Zr₃NbGa₂C₂(112̄0) slab [P3m1, No. 156], 8.1 Å thin film by HLE17 -> density of electronic states g(E) within roughly 0.2 eV on either side of the Fermi level 0.584 states/eV per atom
FeCoAl₂(110) slab [Fm3̄m, No. 225], 4.0 Å thin film by HISS -> density of electronic states g(E) within roughly 0.2 eV on either side of the Fermi level 0.216 states/eV per atom, degree of spin polarisation around E_F 28.02 %, highest spin moment of any atom 2.835 μB
Mo3Ru5 [P-6m2], (11-20) surface, 5.5 Å film by PBEsol -> density of electronic states g(E) within roughly 0.2 eV on either side of the Fermi level 1.181 states/eV per atom
BaCa(100) slab [P4/nmm, No. 129], 14.0 Å thin film by r²SCAN+SOC -> density of electronic states g(E) within roughly 0.2 eV on either side of the Fermi level 1.274 states/eV per atom
HfAuAl [P-6m2] by LDA+SOC -> density of electronic states g(E) within roughly 0.2 eV on either side of the Fermi level 0.535 states/eV per atom, mean Fermi velocity ⟨v_F⟩ 4.616 10⁵ m/s
L12 TaIr₃ [Pm3̄m, No. 221] by sX-LDA -> density of electronic states g(E) within roughly 0.2 eV on either side of the Fermi level 0.288 states/eV per atom, mean Fermi velocity ⟨v_F⟩ 8.101 10⁵ m/s
ScNiAl₂ [Cmcm, No. 63] by GAM -> density of electronic states g(E) within roughly 0.2 eV on either side of the Fermi level 0.419 states/eV per atom
ScHfIrCu(110) slab [F4̄3m, No. 216], 9.1 Å thin film by r²SCAN+D3(BJ) -> density of electronic states g(E) within roughly 0.2 eV on either side of the Fermi level 0.670 states/eV per atom
FeNiCu₂(110) slab [P4mm, No. 99], 3.5 Å thin film by r2SCAN -> density of electronic states g(E) within roughly 0.2 eV on either side of the Fermi level 0.664 states/eV per atom, degree of spin polarisation around E_F -54.49 %, highest spin moment of any atom 3.178 μB
ScRh₄Ga₃(101̄0) slab [R3̄m, No. 166], 3.7 Å thin film by HSEsol (remark: doubtful) -> density of electronic states g(E) within roughly 0.2 eV on either side of the Fermi level 0.447 states/eV per atom
IrRhNi₂(100) slab [I4̄m2, No. 119], 3.6 Å thin film by PBEsol -> density of electronic states g(E) within roughly 0.2 eV on either side of the Fermi level 2.039 states/eV per atom
LaCoIrGe₂(100) slab [I4̄m2, No. 119], 8.2 Å thin film by r²SCAN+rVV10 -> density of electronic states g(E) within roughly 0.2 eV on either side of the Fermi level 0.541 states/eV per atom
CaZn₂Al₂(100) slab [I4/mmm, No. 139], 4.1 Å thin film by HSE06 -> density of electronic states g(E) within roughly 0.2 eV on either side of the Fermi level 0.480 states/eV per atom
SrCaAuAl(010) slab [Amm2, No. 38], 6.5 Å thin film by BLYP (remark: doubtful) -> density of electronic states g(E) within roughly 0.2 eV on either side of the Fermi level 0.926 states/eV per atom
WTi₂VC₄, (112̄0)-cut slab, thickness ≈ 8 Å, Hf substituted for the outermost Ti by PBEsol -> density of electronic states g(E) within roughly 0.2 eV on either side of the Fermi level 0.372 states/eV per atom
In₈Sn(001) slab [I4/mmm, No. 139], 10.0 Å thin film by rMS-RPBEl (remark: doubtful) -> density of electronic states g(E) within roughly 0.2 eV on either side of the Fermi level 0.412 states/eV per atom